First-principles data

When an In atom (bonded to 5 O and 1 H; to 6 O without the defect; 2.07 Å from the defect) at an O vacancy holding one H (charge -1; as H on metal; the missing O was bonded to 3 In; nearest metals In at 2.1 Å, In at 2.2 Å, In at 2.3 Å, Zn at 3.1 Å and Zn at 3.2 Å) in non-crystalline In-Zn oxide of metal composition In:Zn = 1:1 is calculated with r2SCAN meta-GGA (remark: such values missed their lab check, which had only other elements; a learned potential made the glass; it may ionize in a larger cell; metals trap two of the electrons, and in HSE06 such forms are almost never as stable as charge +1; the sign means little, as η is near 1), the C_Q(¹¹⁵In) is -120 MHz and the EFG asymmetry parameter η is 0.93.